tetragonal HfO2:Lu,Ta (P42/nmc, 12.5% Lu and 12.5% Ta relative to all cations), zero external stress, random alloy modelled by one Hf24Lu4Ta4O64 SQS | DFT-LDA (remark: not checked against measurements) | calculated band gap (counting any defect levels): 3.58 eV
monoclinic (P21/c) ZrO2 with Y on 12.5% of the cation sites and Ta on 12.5% of the cation sites, stress-free, one quasi-random Zr24Y4Ta4O64 cell | HSE06 on r2SCAN+rVV10 geometries (remark: not checked against measurements) | calculated band gap (counting any defect levels): 4.98 eV
(Zn, Ge)-codoped w-GaN with Zn on 4.17% and Ge on 4.17% of cation sites, zero external stress, random alloy modelled by one Ga44Zn2Ge2N48 SQS | DFT-LDA (remark: the same calculation in HSE06 missed its lab check) | calculated band gap (counting any defect levels): 1.87 eV
Ruddlesden-Popper Sr2TiO4 with 2 Zr for Ti in 4 formula units, lowest arrangement found, stress-free, space group P21/c | DD-PBE0 on r2SCAN+rVV10 geometries (remark: not checked against measurements) | calculated band gap: 4.57 eV
ML PtS2 atop polar ML CuInP2S6, √3×√3 PtS2 on the Cu side of the 1×1 polar layer, rotated 30°, polar layer strained to match and polarized toward the interface | r2SCAN+rVV10 (remark: not checked against measurements) | calculated band gap: 1.57 eV
Pca2₁ ZrO2 with 6.25% Al on cation sites, compensated by vacancies on 1.56% of O sites, film orientation (111), +1% biaxial strain, Zr30Al2O63 simulation cell, one quasi-random structure | HSE06 on r2SCAN+rVV10 geometries (remark: not checked against measurements) | calculated band gap (counting any defect levels): 5.10 eV
rutile TiO2 with 1 Al for Ti and 1 Ta for Ti in 8 formula units, lowest arrangement found, (110) film at -2% biaxial strain, space group Cm | HSE06 on r2SCAN+rVV10 geometries (remark: not checked against measurements; for one orientation of the dopants) | calculated band gap: 3.62 eV
B3-type AlN with Sc at 25% cation-site occupancy, zero external stress, random alloy modelled by one Al36Sc12N48 SQS | DFT-LDA (remark: the same calculation in HSE06 missed its lab check) | calculated band gap (counting any defect levels): 2.91 eV
zinc blende ZnO with Sr on 8.33% of the cation sites, stress-free, one quasi-random Zn44Sr4O48 cell | r2SCAN meta-GGA (remark: the same calculation in HSE06 missed its lab check) | calculated band gap (counting any defect levels): 1.36 eV
Pca2₁ HfO2 with 12.5% Yb on cation sites, compensated by vacancies on 3.12% of O sites, zero external stress, random alloy modelled by one Hf28Yb4O62 SQS | HSE06 on r2SCAN+rVV10 geometries (remark: not checked against measurements; 4f levels left out) | calculated band gap (counting any defect levels): 5.42 eV
180° DW on (100) in o-ZrO2 (Pca21), under -1% biaxial strain in the plane perpendicular to the polar axis, tetragonal pattern retained, polar layers displaced by ½ unit cell | HSE06 on r2SCAN+rVV10 geometries (remark: not checked against measurements) | calculated band gap (of a single domain, on the supercell's k-mesh): 5.52 eV | calculated band gap (with the walls, on the supercell's k-mesh): 5.58 eV | valence band maximum relative to that of a single domain: 0.02 eV | ΔEc relative to a single domain: 0.08 eV
5-layer stack of MoS2 in AbA BcB CaC BcB CbC stacking, bottom-up stacking notation, uppercase anions | HSE06 on r2SCAN+rVV10 geometries (remark: not checked against measurements) | calculated band gap: 1.47 eV